DFT results

Calculations on interstitial H near SiO2 on Si-strained Si0.5Ge0.5(001) (0.4 Å into the amorphous SiO2 from interface 2, bonded to 1 Si at charge +1, bonded to 1 Si at charge -1, Fermi level at the VBM of Si0.5Ge0.5, against H2 molecules) with HISS (remark: one site in one model; not checked against measurements) yield a formation energy for a defect charge of -1 of 2.00 eV.

Calculations on the bimolecular oxidative-addition reaction between Pt(CH3)2(CO)2(g) and SiH2Cl2(g) producing Pt(SiH2Cl)(CH3)2Cl(CO)2(g) with PBE0-D3(BJ)//ωB97X-D3(BJ) (remark: the same calculation in ωB97M-V missed its lab check on activation energies; part of the path wasn't followed, so the barrier may be higher) yield an activation enthalpy at 298 K relative to the separated reactants on the singlet surface of 148.9 kJ/mol.

With r2SCAN molecular dynamics, we obtain for one impact of a neutral 25 eV Ar atom on β-Si3N4(0001) (6.0 NH2/nm², 6.0 NH/nm²) after adding 5.3 HCl/nm² (along the normal, aimed 0.1 Å from the highest Si atom, closest distance of the line 1.22 Å to H 4.1 Å above the top and 0.33 Å to H 3.1 Å above the top, with the slab at 0 K, depths taken from the host's highest atom, positive beneath, negative above) (remark: the total energy wasn't well conserved; one trajectory, not a mean) a potential energy gained by the system at time 312.3 fs of 9.11 eV and a potential energy gained by the system at time 352.5 fs of 11.09 eV.

Calculations on the band of the Si-H stretch of SiH bonded to two Ge and Si (one mode per cell) at the reacting site after the step BH3(g) → BH2* + H* (at the two atoms of one dimer (bare Si and bare Si)) on clean Si0.25Ge0.75(001)-(2×1) surface (2.5 nm² per periodic cell) with r2SCAN+rVV10 (remark: not checked against measurements; the product may have lower forms) yield an IR band intensity per simulation cell (electric field along the surface normal) of 8.3 km/mol.

With HSE06 on r2SCAN geometries, we obtain for an O atom (bonded to 1 In, 2 Ga and 1 Zn; 2.96 Å from the defect) at interstitial H (charge +1; as a hydroxyl; nearest metals In at 2.6 Å, In at 2.6 Å, In at 2.6 Å, Zn at 2.7 Å and Zn at 3.0 Å) in amorphous InGaZnO4 quenched at 3 K/ps (remark: such values missed their lab check; a learned potential made the glass) a C_Q(¹⁷O) of 2.88 MHz.

Calculations on an As_O center in c-indium(III) oxide (μ_tot(q = +4) = 1 μB, μ_tot(q = +3) = 0 μB) with DD-r2SCAN (remark: it has rearranged away from the named sites; one charge is never the lowest (negative U); such values missed their lab check) yield a full width at half maximum of the emission band at 0 K for electron capture at charge +4 of 0.38 eV.

With PW6B95-D3(BJ)//ωB97X-D3(BJ), we obtain for the gas-phase complex formed between HfF4 and HN(CH3)2 before protolysis releases HF and leaves Hf(N(CH3)2)F3 (singlet state) (remark: not checked against measurements) an enthalpy at 298 K with respect to the infinitely separated reactants of -112.6 kJ/mol.

Calculations on a C atom (bonded to H, 2 C and Hf; one of 5 alike) of intact adsorbed HfCp(NMe2)3 on clean Cu2O(111) surface (surface concentration Γ = 0.81 nm⁻²) with HSE06 ΔSCF on r2SCAN+rVV10 geometries (remark: its lab check passed, but had no case like this; another termination may be more stable; the surface is metastable, as it has a lower form; partly dissociated, with a bond stretched by over 18%; less sure, as electrons probably drifted into a level that the hole pulls down) yield a C 1s binding energy (referenced to the vacuum level of the adsorbate-free surface, calibrated to one measured line) of 290.34 eV.

Calculations on a Zr atom (bonded to 4 N, and to Ni and Si of the surface) of intact adsorbed Zr(NMe2)4 on clean NiSi(010) slab (Miller indices referred to the Pnma cell with b shortest) (surface concentration Γ = 0.44 nm⁻²) with r2SCAN ΔSCF on r2SCAN+rVV10 geometries (remark: its lab check passed, but had no case like this; the thin slab distorts; the surface is metastable, as it has a lower form; partly dissociated, with a bond stretched by over 18%; its calibration, in a metal, may not carry over; less sure for a transition metal in a compound) yield a BE(Zr 3d5/2) relative to the Fermi edge with single-line experimental calibration of 180.58 eV.

Calculations on a bilayer of BiTeCl (Cl-Bi-Te from the bottom) on BiTeCl (Te-Bi-Cl from the bottom) sliding from AbC AcB to AbC BaC stacking (registry given bottom first, anions in caps) with r2SCAN+rVV10 (remark: not checked against measurements) yield a lateral sliding barrier divided by the in-plane cell area of 1.648 meV/Å^2, an ideal interlayer shear strength of 349 MPa, a monolayer C11^2D of 33.0 N/m and a monolayer C12^2D of 8.3 N/m.

Calculations on the gas-phase protolysis Sc(Me-amd)Cp2 + HI → Sc(Me-amd)CpI + CpH (Me-amd: N,N'-dimethylacetamidinate) with ωB97X-D3(BJ) yield a bond length r(Sc–C) (reactant 1, reacting bond) of 2.47 Å, a Mayer bond order in reactant 1 of the Sc–C bond involved in the reaction of 1.74, a net charge on the Sc atom in reactant 1 by Hirshfeld partitioning of 0.42 e, a H–I bond length (reacting bond, second reactant) of 1.61 Å and a Mayer bond order of the second reactant's reacting hydrogen–iodine bond of 0.99.

With DFT-HSE06, we obtain for an As vacancy with added H near the interface of Al2O3 on cation-terminated In0.5Ga0.5As(001) (7.9 Å into the In0.5Ga0.5As from interface 1, the upper cation-terminated (001) face of In0.5Ga0.5As against Al2O3) (remark: one site in one model) a total spin magnetic moment (q = +1) of 1 μB, a minimum bond length at the H atom (H–Ga bond), charge state +1 of 1.614 Å, an IAO atomic charge of H for the defect in charge state +1 of -0.13 e and a maximum Hirshfeld spin moment on a single atom (In), charge state +1 of 0.21 μB.

Calculations on a Ru_Ba center in tetragonal BTO [No. 99] with DFT-HSE06 (remark: the perfect host is probably unstable at 0 K; a further charge may be stable) yield a most positive stable charge state of 4 e and a lowest stable charge state of -1 e.

Calculations on the protonolysis channel of the gas-phase IrF6 + (CH3)2NNH2 reaction leading to Ir(CH3N(CH3)NH)F5 + HF with ωB97X-D3(BJ) yield a length of the new hydrogen–fluorine bond in the second reaction product of 0.93 Å and a MBO(H–F) for the new bond in the second product of 0.97.

Calculations on a neutral N atom on Si's site in H-covered 3C-SiC(001)-2×1 (1.52 nm² cell) with r2SCAN+rVV10 (remark: includes a rearrangement of the surface; the dopant has lost some of that site's bonds) yield a mean nitrogen–host bond length in the third atomic layer between the dimer rows of 1.58 Å.

With RPBE at r2SCAN's lattice, we obtain for the V_O–H_i center in alpha-quartz germania (C1 geometry, q = +1) a length of the defect's H-O bond of 1.000 Å and a H···O distance from the defect H atom to the nearest acceptor it points toward of 1.883 Å.

With DFT-r2SCAN, we obtain for an O atom (bonded to 4 Zn; 3.98 Å from the defect) at an O vacancy holding two H (charge +2; as one H on metal and a hydroxyl; the missing O was bonded to 1 Ga and 3 Zn; nearest metals Ga at 1.8 Å, Zn at 1.9 Å, Zn at 2.5 Å, Ga at 3.2 Å and Zn at 3.2 Å) in gallium zinc oxide (amorphous, 1 Ga per 5 Zn) (remark: not checked against measurements; a learned potential made the glass; without the cell's charged background, about 0.2 eV higher per unit of positive charge; with the core hole its sign may differ) an O 1s binding energy shift in the initial-state approximation, relative to the O mean in the pristine film of -0.16 eV and an initial-state O 1s core-level binding energy shift relative to the same atom in the defect-free structure of 0.10 eV.

With PBEsol on HSE06 geometries, we obtain for the N_O–N_O center in cubic yttria (charge +3, spin 1/2, about C1 symmetry, nucleus: O with 4 Y at 2.28 to 2.31 Å, 3.66 Å from the atom with the most spin) an isotropic ¹⁷O hyperfine constant A_iso of -3.29 MHz, a ¹⁷O anisotropic HFCC A_aniso (A∥ = A_iso + 2A_aniso) of -2.97 MHz, a nuclear quadrupole coupling constant of ¹⁷O of 0.98 MHz and a net unpaired spin inside the atomic Voronoi polyhedron of 0.019 electrons.

Calculations on (001)-oriented polar orthorhombic Hf0.5Zr0.5O2 (space group Pca2_1) between short-circuited tantalum-terminated TaN(111) electrodes (8 cation planes thick, ordered alloy, rock-salt TaN strained to fit the film, abrupt single-domain model, polarization counted from cubic fluorite, with 1/2 O removed and 1/2 N added for each outermost cation at its top interface, at the bottom electrode) with TASK on r2SCAN+rVV10 geometries (remark: the same calculation in r2SCAN+rVV10 missed its lab check; an electrode reconstructed; a band edge is near the Fermi level in r2SCAN+rVV10, so carriers may spill into the film; electrons in the film probably pin an interface's barrier; includes any change in the interface's bonding) yield an n-type SBH difference between polarization states (away from minus toward the electrode) of -1.00 eV.

With DFT-r2SCAN, we obtain for a Ga vacancy near the interface of SiO2 on the polar faces of Al0.25Ga0.75N (0.8 Å into the Al0.25Ga0.75N from interface 1, the metal face, (0001), of Al0.25Ga0.75N against SiO2, at a site bonded to 3 N + 1 O) (remark: one site in one model; includes a wider rearrangement of the stack; not converged with the cell's size; the same calculation in HSE06 missed its lab check) an effective correlation energy U for defect charge q = 0 of -0.03 eV, an effective correlation energy U for defect charge q = -1 of -0.28 eV and an effective correlation energy U for defect charge q = -2 of 0.89 eV.

Calculations on Nb6 adsorbed on clean wurtzite ZnO(10-10) (no reaction with the surface) with rev-vdW-DF2 (remark: the same calculation in r2SCAN+rVV10 missed its lab check; a larger cell may hold a lower, longer shape; rests on an intact structure that is metastable against reacting with the surface; the flat form isn't level) yield an energy of the heaped or upright form relative to the flat-lying form of -0.40 eV.

With r2SCAN on HSE06 geometries, we obtain for the La_Zr–H_i center in baddeleyite (zirconium dioxide) (charge +1, spin 1/2, about C1 symmetry, nucleus: Zr with 7 O at 2.03 to 2.45 Å, 2.06 Å from the atom with the most spin) (remark: a lower, rearranged state exists; the isotropic part is numerically unsure by about 3 MHz; the isotropic part lacks core polarization; in a test radical the isotropic part was over 25% off the all-electron value) a ⁹¹Zr isotropic hyperfine coupling constant of 11.6 MHz.

Calculations on an Au_Al center in cubic Ga7AlAs8 [No. 216] (ordered structure, atoms exchanged with the bulk elements) with r2SCAN with HSE06 band edges (remark: not checked against measurements) yield an energy of defect formation with the Fermi level at the gap centre of 2.48 eV and an equilibrium charge state for a mid-gap Fermi level of -1 e.

Calculations on the reaction IrO(MeCp)* → IrO* + (MeCp)* on Ir(100) with rev-vdW-DF2 yield an iridium-carbon distance in the activated complex (bond being broken) of 2.28 Å, an abs(ν_imag) at the TS, rigid slab of 112 cm-1, a net Bader charge of the adsorbate at the transition state of -0.20 e and a ZPE correction to the forward barrier of -0.02 eV.